clean Co(0001), reaction C6H6N* + H2O → aniline + OH* at a full inhibitor layer of aniline (bound by aniline → C6H6N* + ½ H2; 2.0 per nm²), 1.47 nm² periodic slab model by r2SCAN+rVV10 (remark: an unconfirmed saddle; the reference surface isn't in its lowest form; the saddle covers only part of the step; the top comes before the co-reactant splits) => Bader charge of the reacting N atom at the transition state -1.16 e, Bader charge of the reacting O atom at the transition state -1.21 e, Bader charge of the reacting H atom at the transition state 0.61 e